Computed values

Crystal  Space group  Functional  Result
chalcopyrite cadmium germanium phosphide  -  optB88-vdW  lowest optical phonon at the zone centre (negative if imaginary) 60.02 cm⁻¹
In₄P₂AsSb  P4̄m2  DFT (r2SCAN)  lowest optical phonon at the zone centre (negative if imaginary) 41.69 cm⁻¹; mean lattice thermal conductivity at 300 K 15.48 W/(m K); lattice thermal conductivity across the c axis at 300 K 17.20 W/(m K); lattice thermal conductivity along the c axis at 300 K 12.03 W/(m K); mean lattice thermal conductivity at 300 K with a single isotope of each element 15.54 W/(m K)
AsSeCl  P3m1  r²SCAN+D3(BJ)  lowest optical phonon at the zone centre (negative if imaginary) 92.09 cm⁻¹
Ba2YAlO5  Imma  DFT (r2SCAN)  lowest optical phonon at the zone centre (negative if imaginary) -68.31 cm⁻¹